DFT results

We ran r²SCAN on Cu substituting for La (Cu_La) in hexagonal lanthanum oxide in #164 (charge 0, atom: O with 1 Cu at 1.90 Å and 5 La at 2.67 to 3.25 Å, 1.9 Å from the defect) and found that its net Bader charge on O in the ground state is -1.22 e and its O Bader charge variation ΔQ with respect to the perfect lattice is 0.22 e. We ran HSE on V_As near the In0.5Ga0.5As/InP(001) interface, with the In0.5Ga0.5As pseudomorphic (9.6 Å into the In0.5Ga0.5As from interface 2, at a site bonded to 2 Ga + 2 In) (remark: one site in one model; a metastable level; this method missed its lab check) and found that its ε(+3/+2) − E_VBM, In0.5Ga0.5As is 0.02 eV, its (+3/+2) charge transition level below the CBM of In0.5Ga0.5As is 0.49 eV, its ε(+3/+2) − E_VBM, InP is 0.49 eV and its (+3/+2) charge transition level below the CBM of InP is 0.83 eV. We ran HSE06 ΔSCF on r²SCAN geometries on the Si-Ti pair (Si_Zr–Ti_Zr) in baddeleyite (zirconia) (charge 0, atom: Ti with 7 O at 1.87 to 2.38 Å and 1 Si at 2.87 Å, part of the defect) (remark: such values missed their lab check, which had only other elements) and found that its Ti 2p binding energy minus that of titanium substituting for zirconium in charge state 0 is 0.04 eV. When the reaction Sc(Me-amd)Cp2* → Sc(Me-amd)(Cp)* + (Cp)* on Al/Sc-terminated Al3Sc(111) precovered with 6.9 H per nm² (2.03 nm² cell, Me-amd: N,N'-dimethylacetamidinate) is calculated with optB88-vdW//rev-vdW-DF2 (remark: the same calculation in rev-vdW-DF2 missed its lab check on clean surfaces' barriers; the search may have missed a lower arrangement of the layer; the barrier may be far too high, as the top wasn't joined to the reactant; no saddle, as the path falls straight to the products), the top of the proposed energy profile, referenced to the adsorbed reactant is 0.68 eV. We ran rev-vdW-DF2 on an ordered monolayer of the carboxylic acid C12H24O3 (R-COOH → RCOO* + H*, R = 11-hydroxyundecyl, H* on a surface anion) on bare rutile TiO2(110) (3.49 molecules per nm², 2 per cell) (remark: not checked against measurements; sensitive to the slab's thickness) and found that its grafting energy per molecule from the vapour onto the ungrafted surface (favourable when negative) is -2.55 eV and its area-normalized reaction energy with respect to the uncoated substrate and the vapor (negative values favorable) is -8.9 eV/nm². When Mg on Ga's site at the Sb core of the 30° Shockley partial in cubic gallium antimonide in #216 (Burgers vector 1/6⟨112⟩, line along ⟨110⟩, glide plane (111), core structure: glide set, with its core atoms paired along the line, one defect per 17.3 Å of line) is calculated with HSE06 on r²SCAN geometries (remark: the same calculation in r2SCAN missed its lab check in Si; includes the potential of a charged line, which depends on the cell; an electronic state is unsure), the Eb to the dislocation (q = -1, Eb > 0 attractive) is 0.48 eV. We ran r²SCAN+rVV10 on wurtzite-structure AlN containing 12.5 at.% beryllium and 12.5 at.% tin relative to total cations (stress-free, one quasi-random Al36Be6Sn6N48 cell, uniform polarization reversal through the layered hexagonal structure) (remark: this method missed its lab check; real films switch at far lower fields) and found that its intrinsic coercive field from the maximum slope of the switching path, forward is 27.7 MV/cm and its intrinsic coercive field from max. dE/dP along the path, backward switching is 28.0 MV/cm. We ran PBEsol on r²SCAN geometries on dissolved In in cubic zirconium nitride in #225 (rich limits set by the pure elements or spontaneous vacancies, ignoring other compounds) (remark: the same calculation in r2SCAN missed its lab check) and found that its equilibrium activation energy Q for diffusion via N vacancies in the Zr-rich limit, measured from its lowest-energy site is 4.99 eV and its Q (V_N mechanism, equilibrium, N-rich, from the most stable site) is 13.90 eV. We ran r²SCAN on the S-vacancy pair (S_O–v_O) in B4 zinc oxide (net spin 0 μB at charge +2 and 1 μB at charge +1, in a metastable form at charge +1) (remark: one charge is never the lowest (negative U)) and found that its generalised configuration coordinate offset ΔQ between the +2 and +1 charge states is 7.24 amu^½ Å and its largest atomic displacement between the +2 and +1 charge states is 0.49 Å. When an In atom (bonded to 5 O; 3.20 Å from the defect) at interstitial H (charge -1; as H on metal; nearest metals In at 1.8 Å, In at 2.0 Å, Zn at 2.4 Å, Zn at 2.7 Å and In at 3.2 Å) in amorphous In-Ga-Zn oxide (In:Ga:Zn = 2:1:2) is calculated with r²SCAN (remark: such values missed their lab check, which had only other elements; a learned potential made the glass; usually not the lowest form at this charge), the ¹¹⁵In quadrupolar coupling constant C_Q is -115 MHz and the ηQ is 0.14. When the reaction AsH2C(CH3)3(g) → AsHC(CH3)3* + H* (dissociative adsorption) at neighbouring atoms of two dimers in one row (bare Si and bare Si) on clean Si(001)-(2×1) (2.36 nm² cell) is calculated with rev-vdW-DF2//r²SCAN+rVV10 (remark: r2SCAN+rVV10 missed its lab check on barriers; the path was followed in a higher electronic state), the ΔE‡ (from the adsorbed state) is 0.37 eV. When the aqueous conversion of [Ti(C4H4O6)(H2O)4]⁺ (octahedral, doublet, ligand bound by 1 alcohol O and 1 carboxyl O, protonated at alcohol O and carboxyl O) to [Ti(C4H4O6)(H2O)5]⁺ (pentagonal bipyramidal, doublet, ligand bound by 1 alcohol O and 1 carboxyl O, protonated at alcohol O and carboxyl O) (balanced by liquid water; ligand, in any protonation state: L-tartrate) is calculated with PBE0-D3(BJ)/SMD//B3LYP-D4 with no outer waters (remark: not checked against measurements), the standard Gibbs energy difference (products − reactants) at 25 °C is 29.4 kJ/mol. We ran r²SCAN+rVV10 on the band of the rock of CH3 bonded to Si (the 3rd highest in wavenumber of 3 such; one mode per cell) at the reacting site after the step SiMe3Cl → SiMe3* + Cl* on bare TiN(100) surface (1.2 nm² cell) (remark: such values missed their lab check in r2SCAN+rVV10; the product may have lower forms) and found that its wave number (harmonic) is 684 cm-1 and its harmonic band position after H → D exchange is 515 cm-1. We ran r²SCAN on r²SCAN+rVV10 geometries on a surface N atom (bonded to 3 Ga, and to C of the adsorbate; level with the adsorbate-free surface's top heavy atom; one of 2 alike) beside intact adsorbed hexafluorobutadiene on bare GaN(10-10) (coverage 1.01 per nm²) and found that its net Bader charge of the nitrogen atom in the ground state is -1.46 e and its Bader atomic charge q(N) in the core-hole final state, hole charge counted is -1.28 e. When the gas-phase ion-pair formation e⁻ + Pt(CO)3(CNMe) → Pt(CO)2(CNMe)⁻ + CO⁺ + e⁻ (CNMe: methyl isocyanide) is calculated with PBE0-D3(BJ)//ωB97X-D3(BJ) (remark: not checked against measurements), the minimum energy thermochemically required for the reaction at 0 K is 13.80 eV. We ran LDA on r²SCAN+rVV10 geometries on a shorted capacitor of polar (Pca21) Hf0.5Zr0.5O2 (001) between Ti-ended TiN(111) electrodes (8 cation planes thick, ordered alloy, rock-salt TiN strained to fit the film, abrupt single-domain model, polarization counted from cubic fluorite, with Hf in place of all the outermost cations at its top interface) (remark: not checked against measurements; such voltages were far off in lab checks, mostly with the wrong sign) and found that its built-in bias from the top-minus-bottom electron barrier difference at zero electric displacement is 0.25 V. We ran r²SCAN ΔSCF on r²SCAN+rVV10 geometries on a surface Hf atom (bonded to 6 O, and to N of the adsorbate; 3.0 Å below the adsorbate-free surface's top heavy atom) beside intact adsorbed Al(NMe2)3 on amorphous HfO2 with 6.7 OH per nm² (coverage 0.84 per nm²) (remark: its lab check passed, but had no case like this; one small patch, and a learned potential made the glass; at best metastable, as a reacted form is lower; less sure for a transition metal in a compound) and found that its Hf 4f7/2 core-level shift with respect to the substrate line is 0.37 eV, its initial-state contribution to the Hf 4f7/2 core-level shift relative to the substrate peak is 0.32 eV and its final-state component of the Hf 4f7/2 CLS (referenced to the substrate line) is 0.05 eV. When the reaction Ru(C2H5)Cp(CO)2* + O* → Ru(C2H5)Cp(CO)* + CO2* on Ru(10-15) precovered with 5.9 O per nm² (1.69 nm² cell) is calculated with RPBE//rev-vdW-DF2 (remark: the layer rearranges into a higher form than its reference, and a lower one may exist; the barrier may be far too high, as the path may not begin at the reactant's lowest pose; the search may have missed a lower arrangement of the layer; the barrier may be too low, as DFT didn't follow the whole path; DFT didn't follow the whole path), the activation energy Ea (reference: reactants adsorbed separately) is 1.56 eV. We ran TASK on a V_O–2H complex near the a-SiO2/β-Ga2O3(-201) interface (1.0 Å into the β-Ga2O3 from interface 1) (remark: one site in one model; a metastable level in HSE06; the passivant doesn't stay bonded at the defect; includes a wider rearrangement of the stack; the same calculation in HSE06 missed its lab check) and found that its ε(+4/+3) above the β-Ga2O3 valence band maximum is 2.94 eV. We ran optB88-vdW//rev-vdW-DF2 on SiH2Cl2 adsorbed on the Si-terminated (112) surface of tetragonal WSi2 precovered with Si at 14.5 nm⁻² (1.24 nm² cell) (remark: the same calculation in rev-vdW-DF2 missed its lab check on clean surfaces; the surface itself rearranges; the layer rearranges into a lower form than its reference; an adsorbed state may be short-lived; the search may have missed a lower arrangement of the layer) and found that its adsorption energy E_ads (negative = bound) is -0.67 eV and its E_ads − E_ads(clean surface), positive if weaker is -0.22 eV. When Ca adatom on free-standing monolayer 2H-WSe2 is calculated with HSE, the ground-state charge for electron chemical potential at midgap is 1 e, the highest thermodynamically stable charge state is 2 e and the most negative stable charge state is 0.00 e. When the reaction Ni(iPr-amd)2* → Ni(iPr-amd)* + iPr-amd* on Al/Ni-terminated NiAl(110) precovered with 3.0 C2H5 per nm² (1.64 nm² cell, iPr-amd: N,N'-diisopropylacetamidinate) is calculated with rev-vdW-DF2 (remark: this method missed its lab check on clean surfaces' barriers; the surface itself rearranges; any barrier to entering the layer is left out; DFT didn't follow the whole path), the TS energy vs. gas-phase reactant is -0.94 eV. We ran HSE on the As-Ti pair (As_Si–Ti_Si) in 4H-silicon carbide (4H polytype, charge 0, spin 1/2, on the hexagonal site of Si and the quasi-cubic site of Si, about Cs symmetry, nucleus: Si with 4 C at 1.83 to 1.90 Å, 3.11 Å from the atom with the most spin, mean of 2 alike) and found that its Voronoi atomic spin population ρ is 0.007 electrons, its s-projected spin magnetization within the atom's PAW sphere is 0.002 electrons and its net p-electron spin within the atom's projector augmented-wave sphere is 0.003 electrons. We ran GGA-PBEsol on grain-boundary diffusion of Si in the Σ9 (114)[1-10] symmetric tilt boundary of bcc Mo (remark: the same calculation in r2SCAN missed its lab check; may depend on the cell's width) and found that its change in diffusion activation energy from bulk to boundary (direction of lowest activation energy) is -1.94 eV and its Ea,gb(min) − Ea,bulk + ΔE_seg is -3.14 eV. When the reaction O-SiH2I* + O → O-SiHI* + OH (hydrogen abstraction by a radical; following O-H* + SiH2I2 → O-SiH2I* + HI; the grafted Si is bonded to one O of the surface) on α-cristobalite SiO2(101) slab with 4.9 single Si–OH groups per square nanometer of surface (1.63 nm² cell) is calculated with r²SCAN+rVV10 (remark: not checked against measurements), the ΔE_rxn (separated reactants → separated products) is -0.74 eV. We ran DD-r²SCAN on the Si-vacancy pair (Si_As–v_As) in ZB gallium arsenide (net spin 0 μB at charge 0 and 1 μB at charge -1) (remark: one charge is never the lowest (negative U); other motions may carry the capture; such barriers missed their lab check, and real ones can be far lower) and found that its activation barrier for capture of a hole at charge -1, Marcus model is 0.22 eV. We ran r²SCAN on r²SCAN+rVV10 geometries on the reaction Nb-O + H2 → Nb-H + H-O of one molecule with one Nb-O bond in amorphous Nb2O5 (at one 1.86 Å bond picked as typical, with the attacked Nb bonded to 6 O, and the leaving O to 2 Nb at an angle of 145° to the bond) (remark: barely checked against measurements; a learned potential made the glass; other bonds change too; probably about 0.2 eV too low, to judge by coupled cluster on molecules; the search is unsure in glasses with a metal; reducing the cations instead may be far more favourable; the attacked bond doesn't fully break) and found that its transition-state energy relative to the gas-phase molecule and pristine glass is 1.72 eV and its energy barrier relative to the most stable pre-reaction complex at the bond is 1.52 eV. We ran HSE on Si on Al's site next to Y on Al's site in alpha-Al2O3 in R-3c (charge 0, spin 1/2, about C3 symmetry, nucleus: Y with 6 O at 2.14 to 2.17 Å, part of the defect, 2.78 Å from the atom with the most spin) (remark: this charge is never the stable one) and found that its Voronoi atomic spin population ρ is 0.059 electrons, its s-projected spin magnetization within the atom's PAW sphere is 0.001 electrons, its net p-electron spin within the atom's projector augmented-wave sphere is 0.006 electrons, its d-projected spin magnetization within the atom's PAW sphere is 0.057 electrons and its f-electron spin density integrated over the atomic PAW sphere is 0.010 electrons. We ran GGA-PBEsol on an NbOI2-type monolayer of HfOI2 (in a form with no polar shift, on its own relaxed lattice) (remark: not checked against measurements; it has no polar well) and found that its total energy with respect to the polar structure is 0.0 meV per 8-atom cell. We ran HSE on an O vacancy near the interface of SiO2 on 4H-SiC(1-100) (2.0 Å into the amorphous SiO2 from interface 1, at a site bonded to 2 Si) (remark: one site in one model; this method missed its lab check) and found that its a_iso (29Si, atom with the most spin, q = +1) is -225.6 MHz. We ran r²SCAN on a Zn atom (bonded to 4 O; 2.69 Å from the defect) at an O vacancy (charge +2; the missing O was bonded to 1 In, 1 Ga and 1 Zn; nearest metals In at 2.2 Å, Ga at 2.5 Å, Zn at 2.7 Å, Zn at 2.7 Å and In at 3.5 Å) in amorphous In-Ga-Zn oxide (In:Ga:Zn = 3:2:1) (remark: not checked against measurements; a learned potential made the glass; without the cell's charged background, about 0.2 eV higher per unit of positive charge; with the core hole its sign may differ) and found that its initial-state Zn 1s core-level shift (CLS) from the mean Zn binding energy in the defect-free film is -0.01 eV and its initial-state ΔBE(Zn 1s) vs. the same atom without the defect is 0.14 eV. We ran rev-vdW-DF2 on r²SCAN+rVV10 geometries on the reaction Na-O + NH3 → Na-NH2 + H-O of one molecule with one Na-O bond in glassy Na2Si2O5 (at one 2.24 Å bond picked as typical, with the attacked Na bonded to 5 O, and the leaving O to 1 Si and 3 Na at angles of 86°, 116° and 120° to the bond) (remark: the same calculation in r2SCAN+rVV10 missed its lab check on reaction energies; a learned potential made the glass; other bonds change too; the search is unsure in glasses with a metal; the attacked bond doesn't fully break; includes a lasting rearrangement of the glass) and found that its product-state energy with the free molecule plus empty glass as the zero of energy (negative = more stable) is 1.68 eV.